Simulation summary

We ran binary-encounter-Bethe (BEB) theory on Hartree-Fock orbitals with an ωB97M-V threshold on gaseous HfS2 (name: hafnium disulfide) (remark: not checked against measurements; Hartree-Fock's electronic state may differ from DFT's) and found that its total electron-impact ionization cross section at 70 eV is 13.6 Å², its total electron-impact ionization cross section at 100 eV is 12.5 Å², its total electron-impact ionization cross section at 200 eV is 9.13 Å², its total electron-impact ionization cross section at 500 eV is 5.06 Å² and its total electron-impact ionization cross section at 1000 eV is 3.00 Å².

We ran rev-vdW-DF2 on the loss of one H atom from adsorbed HCO to the Ru(10-11) surface, leaving CO* and H* (remark: this method missed its lab check) and found that its activation barrier from the adsorbed reactant is 0.53 eV.

We ran RPBE//r²SCAN+rVV10 on the reaction tBuCOOH → C5H9O* + O* + H* (in which further bonds part too; tBuCOOH = pivalic acid) on clean (110) facet of Mo (surface cell area 1.12 nm²) (remark: not checked against measurements; other bonds change too) and found that its reaction energy (from the separated reactants to the adsorbed products) is -2.48 eV.

We ran r²SCAN on C on N's site at the coherent twin boundary through the cations on (111) in TiN (Fm-3m) (remark: not checked against measurements; the reference site may not be converged) and found that its segregation energy (on the site nearest the fault plane, negative if bound) is 0.082 eV, its segregation energy (on the lowest site near the fault, negative if bound) is -0.021 eV and its change in the fault energy per 1% of sites (estimated for a dilute random solution) is 3.9 mJ/m².

When the gas-phase dissociative ionization e⁻ + Al(GeH3)Cl2 → AlCl2⁺ + GeH3 + 2 e⁻ is calculated with ωB97M-V//ωB97X-D3(BJ) (remark: not checked against measurements), the thermochemical threshold energy at 0 K is 10.70 eV.

We ran ωB97M(2)//PBE0-D3(BJ) on the gas-phase reaction Y(vinyl)Cl2 → YCl2 + vinyl (remark: not checked against measurements) and found that its bond dissociation enthalpy at 298 K is 339.5 kJ/mol.

We ran transition-state theory on optB88-vdW//r²SCAN+rVV10 on RuO4 adsorbed on a full inhibitor layer of butyltrihydroxysilane (bound by Si(nBu)(OH)3 → SiC4H11O3* + H*; 2.8 per nm²) on methylated amorphous SiO2 (a model of SiOCH), with 2.8 Si-CH3 and 1.4 OH per nm² (1.45 nm² cell) (remark: not checked against measurements; one patch of a glass that a learned potential made; the slab may have a lower form; with estimated vibrations) and found that its Arrhenius activation energy of molecular desorption (250 °C) is 0.49 eV, its log10 of the rate constant of molecular desorption in s⁻¹ (150 °C) is 9.6, its log10 of the rate constant of molecular desorption in s⁻¹ (250 °C) is 10.7 and its log10 of the rate constant of molecular desorption in s⁻¹ (350 °C) is 11.5.

We ran r²SCAN on an In atom (bonded to 5 O; to 6 O without the defect; 2.42 Å from the defect) at an O vacancy (charge 0; the missing O was bonded to 4 In; nearest metals In at 1.8 Å, In at 2.2 Å, In at 2.3 Å, In at 2.4 Å and Ga at 3.6 Å) in amorphous In-Ga oxide (In:Ga = 3:1) (remark: such values missed their lab check, which had only other elements; a learned potential made the glass) and found that its quadrupole coupling C_Q of ¹¹⁵In is -238 MHz and its field-gradient asymmetry η is 0.43.

We ran rev-vdW-DF2 on C2H2 adsorbed on B-precovered Rh(111) with 23.8 B atoms per nm² (supercell area of 1.01 nm²) (remark: the surface itself rearranges; the layer rearranges into a lower form than its reference; the layer has a lower arrangement that the search missed) and found that its shortest bond from adsorbate C to surface B is 1.54 Å, its C-H bond length within the adsorbate is 1.10 Å and its C-C bond length within the adsorbate is 1.36 Å.

We ran ωB97M-V//ωB97X-D3(BJ) on the gas-phase electron-impact dissociative ionization e + CHI2 → CHI⁺ + I + 2e (remark: not checked against measurements) and found that its thermochemical threshold energy at 0 K is 11.04 eV.

We ran rev-vdW-DF2 on the band of the Si-H stretch of SiH bonded to three Si (the higher in wavenumber of 2 such; 2 modes per cell) at the reacting site after the step Si-H* + Hf(NEtMe)4 → Si-Hf(NEtMe)3* + HNEtMe on Si(111), with one H on each top Si atom (1.2 nm² cell) (remark: the product may have lower forms) and found that its mean length of the stretching bonds is 1.503 Å.

When an O atom (bonded to 3 In; 2.66 Å from the defect) at an O vacancy holding one H (charge -1; as H on metal; the missing O was bonded to 3 In; nearest metals In at 1.6 Å, In at 1.9 Å, In at 2.1 Å, Zn at 3.0 Å and Zn at 3.3 Å) in amorphous InGaZnO4 of low density (4.75 g/cm³) is calculated with HSE06 on r²SCAN geometries (remark: such values missed their lab check; a learned potential made the glass; it may ionize in a larger cell; metals trap two of the electrons, and in HSE06 such forms are almost never as stable as charge +1), the quadrupole coupling C_Q of ¹⁷O is -3.15 MHz.

We ran transition-state theory on HSE06-D3(BJ)//r²SCAN+rVV10 on the reaction Hf(NMe2)4 → Hf(NMe2)3* + NMe2* (Hf(NMe2)4 = tetrakis(dimethylamido)hafnium) at a full inhibitor layer of butanethiol (bound by BuSH + OH* → C4H9S* + H2O; 4.1 per nm²), less one molecule per cell, on amorphous MoO3 with 4.1 OH per nm² (a model of molybdenum's native oxide) (1.46 nm² cell, gas at 10 Pa) (remark: not checked against measurements; from a constrained structure, not a true saddle; one patch of a glass that a learned potential made; with estimated vibrations) and found that its log10 of the rate constant of the reaction from the adsorbed state in s⁻¹ (250 °C) is 7.9.

When an ordered monolayer of the silanetriol C12H12O3Si (O-H* + R-Si(OH)3 → O-Si(OH)2R* + H2O, R = biphenyl-4-yl) on hydroxylated α-Al2O3(0001) (15.3 bridging OH/nm²) (2-molecule cell, 5.11 molecules/nm²) is calculated with optB88-vdW on rev-vdW-DF2 geometries (remark: this kind of calculation missed its lab check; such changes were mostly too negative; the silanes aren't cross-linked), the change in work function on coating (the step in the vacuum level, with no band bending) is 1.02 eV.

When the reaction Ir(CH2CHCH2)3(g) + 9 O2(g) → Ir(s) + 9 CO2(g) + 15/2 H2(g) is calculated with RPBE//rev-vdW-DF2 (remark: this method missed its lab check, putting depositions too far uphill), the electronic reaction energy is -36.08 eV, the reaction free energy with each gas at 1 bar (200 °C) is -40.60 eV, the reaction free energy with each gas at 1 bar (300 °C) is -41.32 eV and the reaction free energy with each gas at 1 bar (400 °C) is -42.06 eV.

We ran r²SCAN-D4//ωB97X-D3(BJ) on the gas-phase dissociation InF(OH)2 → In(OH)2 + F (remark: not checked against measurements) and found that its bond dissociation energy at 0 K is 4.49 eV.

We ran binary-encounter-Bethe (BEB) theory on Hartree-Fock orbitals with an ωB97M-V threshold on gaseous BaO (name: barium monoxide) (remark: not checked against measurements; too low, as an outer core shell is left out) and found that its total electron-impact ionization cross section at 8 eV is 0.910 Å², its total electron-impact ionization cross section at 10 eV is 2.35 Å², its total electron-impact ionization cross section at 12 eV is 3.55 Å², its total electron-impact ionization cross section at 15 eV is 4.95 Å², its total electron-impact ionization cross section at 20 eV is 6.49 Å² and its total electron-impact ionization cross section at 30 eV is 8.02 Å².

We ran r²SCAN + Boltzmann transport with a constant mean free path on CoPtO2 delafossite (relaxed using the r2SCAN functional) (remark: this method missed its lab check; the mean Hall coefficient's sign depends on the scattering that is assumed; may not be converged; so anisotropic that a polycrystal's value can lie far from the mean; numerically unsure, as it hardly conducts in one direction) and found that its ordinary weak-field Hall coefficient at 295 K (negative if electron-like) (field along a) is -1.65 ×10⁻¹⁰ m³/C, its ordinary weak-field Hall coefficient at 295 K (negative if electron-like) (field along c) is -1.74 ×10⁻¹⁰ m³/C and its ordinary weak-field Hall coefficient at 295 K (negative if electron-like) (averaged over directions) is -1.68 ×10⁻¹⁰ m³/C.

We ran HSE06 on a Mo atom occupying a Ga lattice site (MoGa) in GaN (lowest-energy configuration for each charge state) (remark: not checked against measurements) and found that its lowest principal value of the elastic dipole (positive if it expands the crystal) (charge +1, Fermi level at the valence band top) is 2.2 eV, its middle principal value of the elastic dipole (positive if it expands the crystal) (charge +1, Fermi level at the valence band top) is 7.7 eV and its highest principal value of the elastic dipole (positive if it expands the crystal) (charge +1, Fermi level at the valence band top) is 7.7 eV.

We ran ωB97X-D3(BJ) on gaseous ZnMePh⁻ (doublet, anion of: methyl(phenyl)zinc) (remark: the ion is at best metastable) and found that its zero-point energy is 3.371 eV.

When a C atom (in C8H23N4Zr; bonded to 3 H and N; one of 7 alike) of reacted Zr(NMe2)4 (split into C8H23N4Zr (on W) and H (on W)) on uncovered (110) face of tungsten (at a coverage of 0.88/nm²) is calculated with PBEsol ΔSCF on r²SCAN+rVV10 geometries (remark: its lab check passed, but had no case like this; other products may be lower), the core-level C 1s binding energy (from the Fermi level, calibrated to one measured line) is 285.39 eV.

We ran LDA on wurtzite-type GaN with zinc substituted on 8.33% and zirconium on 8.33% of the cation sites (film orientation (0001), -2% biaxial strain, Ga40Zn4Zr4N48 simulation cell, one quasi-random structure) (remark: not checked against measurements) and found that its static permittivity perpendicular to c (at fixed strain) is 10.24 and its static permittivity along c (at fixed strain) is 12.37.

When a P atom occupying a W lattice site (PW) in WO3 (P21/c) is calculated with r²SCAN with HSE06 band edges (remark: the host's gap is unsure; the carriers probably lie mostly on the host's atoms; this method missed its lab check), the transition level above valence band (+3/+2) is 0.84 eV, the transition level below conduction band (+3/+2) is 2.27 eV, the transition level above valence band (+2/-1) is 1.66 eV and the transition level below conduction band (+2/-1) is 1.45 eV.

When an O atom (bonded to 1 In, 1 Ga and 1 Zn at 1.86 to 2.16 Å) in amorphous In-Ga-Zn-O (In:Ga:Zn = 4:2:3) (pristine, quenched model 3) is calculated with HSE06 on r²SCAN geometries (remark: such values missed their lab check; a learned potential made the glass), the quadrupole coupling C_Q of ¹⁷O is 4.93 MHz.